chalcopyrite Ga2AsP (I-42d), Cr on Ga's site, in the growth that favours it most by r2SCAN with HSE06 band edges -> ΔHf (EF = E_VBM + Eg/2) 1.43 eV